Simulation summary

formula, symmetry, system, theory, remark, result
TiMo intermetallic, Cmmm, P = 4 GPa, EAM (force field), doubtful: it relaxed to a cell whose proportions differ from the given one's by over 8%, mean atomic volume 16.1 A^3/atom
hexagonal Na3Sb, -, ε_biax = -1.2% in the (11-20) plane, SevenNet-l3i5 (machine-learned potential), -, energy relative to the unstrained structure 1.020 meV atom⁻¹; average in-plane stress (tensile positive) -0.468 GPa